Calculated properties

Within r²SCAN, ScCu4Se4 (P-3m1, no. 164) is found to have a V/N of 19 Å3/atom.
the (001) Be2V3Si surface (Cmcm, no. 63) was studied in r²SCAN, where its surface energy σ equals 2.9 J m⁻².
NbKrF7 (P2_1/c, no. 14) was studied in r2SCAN+rVV10, where its formation energy per atom equals -2.3 eV atom⁻¹.
The (001) surface of Ca23PdSn4O32 (P2/m) was studied in r²SCAN, where its surface energy σ equals 0.7 J m⁻².
Within r²SCAN, the (001) RuLu2 surface (I4/mmm, no. 139) is found to have an E_vac − EF of 3.2 eV.
Pd3As2Se4 (Pbca) was studied in GGA-PBEsol, where its crystal density equals 7.65 g/cm^3, its decomposition energy ΔEd (compound minus competing phases) equals 14 meV/atom and its density of states at the Fermi level equals 0.48 per eV per atom.
the (10-12) Cr6CaTe13O36 surface (P3, no. 143) was studied in r²SCAN (remark: may be polar), where its surface energy σ equals 0.4 J m⁻².
Within r2SCAN+D4, Hg3Ra5Sb (I4/mmm, no. 139) is found to have a crystal density of 8.10 g/cm^3, a decomposition energy ΔEd (compound minus competing phases) of 56 meV/atom and a density of states at the Fermi level of 0.54 per eV per atom.